When Ba3WO6 (C2/m, #12) is calculated with vdW-DF, the electron band mass is 0.79 mₑ.

We ran DFT (LDA) on LiYPdSi (F-43m) and found that its electron band mass is 0.51 mₑ.

When CdIn2TeSSe2 (P1) is calculated with BLYP+D3(BJ), the electron band mass is 0.10 mₑ.

When Zn2GaPN4 (I-4, #82) is calculated with DFT-PBEsol, the electron band mass is 0.29 mₑ.

When Na4KH5 (R-3m) is calculated with DFT-r2SCAN (remark: doubtful), the electron band mass is 0.57 mₑ.

We ran MS0 on CdPbTeO6 (P312, #149) and found that its electron band mass is 0.20 mₑ.

We ran DFT-r2SCAN on NaAlSe2 (I-42d, #122) and found that its electron band mass is 0.24 mₑ.

We ran DFT-PBEsol on ordered RbMg0.5Cd0.5As (P-4m2, #115) and found that its electron band mass is 0.08 mₑ.

When HgAlSI (P3m1, #156) is calculated with r²SCAN+D3(BJ), the electron band mass is 0.26 mₑ.

We ran mTASK on NaCaHgSb (F-43m, #216) (remark: doubtful) and found that its electron band mass is 0.25 mₑ.

We ran vdW-DF-C09 on TiSe2Br2 (C2/m, #12) and found that its electron band mass is 0.65 mₑ.

When ordered Mg0.25Cd0.75Se0.5Te0.5 (Amm2, #38) is calculated with DFT-PBEsol, the electron band mass is 0.08 mₑ.

We ran DFT (LDA) on ordered Ca2Zn0.5Cd0.5As2 (Cm, #8) and found that its electron band mass is 0.33 mₑ.

When Zn2F3I (Cm, #8) is calculated with r²SCAN+rVV10, the electron band mass is 0.42 mₑ.

We ran DFT-PBEsol on ordered Cd0.5Zn0.5AlInO4 (Cm, #8) and found that its electron band mass is 0.24 mₑ.

When MgInAlSe4 (I-4, #82) is calculated with r²SCAN+D3(BJ), the electron band mass is 0.23 mₑ.

We ran r²SCAN+D3(BJ) on Cs2Na2HfTe4 (C222) (remark: doubtful) and found that its electron band mass is 1.39 mₑ.

When ordered In0.2Ga0.2Al0.6N (R3m, #160) is calculated with DFT-PBEsol, the electron band mass is 0.23 mₑ.

We ran TASK on RbLi2As (Fm-3m, #225) and found that its electron band mass is 0.47 mₑ.

We ran PBEsol+D3(BJ) on CaMgIn4O8 (Pm, #6) (remark: doubtful: it relaxed to a cell whose proportions differ from the given one's by over 8%) and found that its electron band mass is 0.27 mₑ.

We ran r²SCAN+D4 on ordered In0.5Ga0.125Al0.375Sb (I-4m2, #119) and found that its electron band mass is 0.05 mₑ.

When Cd2HgSSe2 (P3m1, #156) is calculated with DFT-r2SCAN, the electron band mass is 0.05 mₑ.

We ran r²SCAN+rVV10 on CaICl (C2/m, #12) (remark: doubtful) and found that its electron band mass is 1.06 mₑ.

When Ti3Si4C7 (R3m, #160) is calculated with DFT-PBEsol (remark: doubtful), the electron band mass is 0.77 mₑ.

When Sr3WO6 (C2/m) is calculated with r²SCAN+D3(BJ)-ATM, the electron band mass is 0.99 mₑ.

We ran DFT-r2SCAN on Zn6SSe4Te (P3m1, #156) and found that its electron band mass is 0.14 mₑ.

When ordered Zn0.75Hg0.25S0.75Se0.25 (Amm2, #38) is calculated with MS0, the electron band mass is 0.14 mₑ.

When B4PAs2Sb (Pmm2, #25) is calculated with DFT-PBEsol, the electron band mass is 0.30 mₑ.

When GaAlNP (Pmc21, #26) is calculated with DFT-r2SCAN, the electron band mass is 0.28 mₑ.

When ordered Ba0.5Sr0.5IBr (Pmn21, #31) is calculated with r²SCAN+D3(BJ), the electron band mass is 0.52 mₑ.

We ran GAM on Hg3PbSe4 (P-43m, #215) and found that its electron band mass is 0.48 mₑ.

We ran DFT-PBEsol on ordered PbS0.5Se0.25Te0.25 (Cm, #8) (remark: doubtful) and found that its electron band mass is 0.12 mₑ.